Calculated properties

Al6WNb (space group C2/m) was studied in r2SCAN, where its cell volume per atom equals 15.3 Å³/atom.
Within rMS-RPBEl, Sn2ScZr5 (space group I4/mmm) is found to have a cell volume per atom of 22.3 Å³/atom.
GeSi7C2 (space group P1) was studied in PET-MAD-S 1.6 (machine-learned potential), where its cell volume per atom equals 16.0 Å³/atom.
Within r2SCAN, a substitutional In impurity at the Mo site in scheelite-type MoBaO4 (space group I41/a) (1 out of 4) is found to have a total magnetic moment per cell of 3 Bohr magnetons and a max. atomic spin moment ms of 0.842 Bohr magnetons.
Within r2SCAN+rVV10, neutral P on the Ni site in NiIr3La2P4 (space group P-4m2) (40-atom cell, μi = μi(pure element)) (remark: doubtful: it includes the strain energy of another functional's geometry) is found to have an E_f of 0.28 eV.
Cl substituting for I in Rb3OI (space group Pm-3m) (1 in 7) was studied in PBEsol, where its computed widest DOS gap near the Fermi level EF equals 0.553 eV and its computed occupied-unoccupied gap equals 0.553 eV.
A neutral Cl vacancy in SrClBr (space group P4/nmm) (periodic cell with 24 atoms) was studied in PBEsol, where its total magnetic moment per cell equals 1 Bohr magnetons and its max. atomic spin moment ms equals 0.035 Bohr magnetons.
Within PBEsol, Zn2MgF6 (10-10) (space group P-31m) (4.4 Å slab) is found to have an E_surf of 0.74 J/m^2.
A neutral N interstitial in Nb2MoCrN4 (space group C2/m) (32-atom cell, from the pure elements) was studied in PET-OMat-S (machine-learned potential), where its E_f equals 2.48 eV.
Within LDA, a (10-10)-oriented film of Zn2RuSi (~10 Å thick, indexed on the ordered crystal's axes) is found to have a work function of 4.20 eV.
Within vdW-DF3-opt2, Ga2Y4N (0 0 1) (space group I4/mmm) (22.3 Å slab) is found to have a work function of 3.06 eV.
Within r2SCAN+SOC, Se substituting for S in a sheet of NbS2 (1 in 24) (remark: doubtful: it includes the strain energy of another functional's geometry) is found to have an energy of substitution of -0.14 eV.